Computed values

crystal	space group	system	method	remark	ballistic conductance G with a rigid -0.2 eV shift of the Fermi level [G₀]	ballistic conductance G with a rigid -0.1 eV shift of the Fermi level [G₀]	ballistic conductance G with a rigid +0.1 eV shift of the Fermi level [G₀]	ballistic conductance G with a rigid +0.2 eV shift of the Fermi level [G₀]
tetragonal WSi₂	I4/mmm	free-standing [100] NW (diameter 1.65 nm), 51 atoms per repeat, as W17Si34, 300 K, current along the wire	PBEsol + non-self-consistent spin-orbit coupling on rescaled r2SCAN geometries	not checked against measurements; functionals differ widely on its moments; the k-mesh may miscount a channel	9.20	9.50	6.28	6.13